Formula, Case, Method, Remark, Energy required to break the bond at T = 0 K [eV]
gas-phase dissociation SnF4(py) → SnF3(py) + F, py: pyridine, B2GP-PLYP-D3(BJ)//ωB97X-D3(BJ), not checked against measurements, 4.78
RuI(CO)4 → RuI(CO)3 + CO (gas phase), -, PBE0-D3(BJ)//ωB97X-D3(BJ), not checked against measurements, 1.25
gas-phase dissociation MoCpCl(CO) → MoCl(CO) + Cp, -, r²SCAN-D4//ωB97X-D3(BJ), not checked against measurements, 3.68
gas-phase dissociation GaMe(Me-amd) → Ga(Me-amd) + CH3, "Me-amd: N,N'-dimethylacetamidinato", ωB97M-V//ωB97X-D3(BJ), not checked against measurements, 1.25
the gas-phase dissociation AlCl2Br → AlClBr + Cl, -, r²SCAN-D4//ωB97X-D3(BJ), not checked against measurements, 4.83
gas-phase dissociation SiI(OMe)3 → Si(OMe)3 + I, -, ωB97M-V//ωB97X-D3(BJ), not checked against measurements, 3.62
O atom loss from gaseous GeOF2 to form GeF2, -, ωB97M-V//ωB97X-D3(BJ), not checked against measurements, 2.73
reaction WBr(g) → W(g) + Br(g), -, r²SCAN-D4//ωB97X-D3(BJ), not checked against measurements; a ground state's spin is unsure, 3.64
the gas-phase dissociation CaS → Ca + S, -, B2GP-PLYP-D3(BJ)//ωB97X-D3(BJ), not checked against measurements, 3.19
Br atom loss from gaseous GeBr4 to form GeBr3, -, ωB97M-V//ωB97X-D3(BJ), not checked against measurements, 2.97
the gas-phase dissociation RuO2I → RuOI + O, -, ωB97M-V//ωB97X-D3(BJ), "not checked against measurements; unsure, as CCSD(T) disagrees; a ground state's spin is unsure", 4.65
the gas-phase dissociation CuCp → Cu + Cp, -, B2GP-PLYP-D3(BJ)//ωB97X-D3(BJ), not checked against measurements, 2.36
GaH3(CO) → GaH3 + CO (gas phase), -, PBE0-D3(BJ)//ωB97X-D3(BJ), not checked against measurements, 0.37
gas-phase dissociation nPrNH2 → CH3CH2CHNH2 + H, parent molecule: propylamine, CCSD(T)//ωB97X-D3(BJ), not checked against measurements, 3.90
gas-phase dissociation GaMe → Ga + CH3, -, r²SCAN-D4//ωB97X-D3(BJ), not checked against measurements, 2.49
H atom loss from gaseous SiH(NCO) to form Si(NCO), -, B2GP-PLYP-D3(BJ)//ωB97X-D3(BJ), not checked against measurements, 3.02
H atom loss from gaseous BHI to form BI, -, CCSD(T)//ωB97X-D3(BJ), not checked against measurements, 2.80
gas-phase dissociation InBr3(NCMe) → InBr3 + MeCN, NCMe: acetonitrile, ωB97M-V//ωB97X-D3(BJ), not checked against measurements, 0.86
gas-phase dissociation PCl2(OSiMe3) → PCl(OSiMe3) + Cl, -, PBE0-D3(BJ)//ωB97X-D3(BJ), not checked against measurements, 3.49
gas-phase dissociation PbMe2 → PbMe + CH3, -, CCSD(T)//ωB97X-D3(BJ), not checked against measurements, 1.88
the gas-phase dissociation RhFCl2 → RhFCl + Cl, -, r²SCAN-D4//ωB97X-D3(BJ), not checked against measurements, 2.59
CHF2CN → CHF2 + CN (gas phase), parent molecule: difluoroacetonitrile, CCSD(T)//ωB97X-D3(BJ), not checked against measurements, 4.78
I atom loss from gaseous SiI3 to form SiI2, -, PBE0-D3(BJ)//ωB97X-D3(BJ), not checked against measurements, 1.77
gas-phase dissociation Nb(vinyl)F4 → Nb(vinyl)F3 + F, -, ωB97M-V//ωB97X-D3(BJ), not checked against measurements, 5.27
CH2FCF2 → CF2 + CH2F (gas phase), "parent molecule: 1,1,2-trifluoroethyl radical", B2GP-PLYP-D3(BJ)//ωB97X-D3(BJ), not checked against measurements, 2.44
the gas-phase dissociation HfCl3(NH3) → HfCl3 + NH3, -, r²SCAN-D4//ωB97X-D3(BJ), not checked against measurements, 1.01
O atom loss from gaseous SeO2Cl2 to form SeOCl2, -, CCSD(T)//ωB97X-D3(BJ), not checked against measurements, 2.29
the gas-phase dissociation MoClBr2 → MoClBr + Br, -, ωB97M-V//ωB97X-D3(BJ), not checked against measurements, 3.21
W(CO)2(PH3) → W(CO)(PH3) + CO (gas phase), -, B2GP-PLYP-D3(BJ)//ωB97X-D3(BJ), not checked against measurements, 3.07
gas-phase dissociation AlMe2(OMe) → AlMe(OMe) + CH3, -, ωB97M-V//ωB97X-D3(BJ), not checked against measurements, 3.62
the gas-phase dissociation As(SiH3)2 → As(SiH3) + SiH3, -, r²SCAN-D4//ωB97X-D3(BJ), not checked against measurements, 2.59
gas-phase dissociation GaMe(OiPr) → GaMe + OiPr, -, PBE0-D3(BJ)//ωB97X-D3(BJ), not checked against measurements, 2.31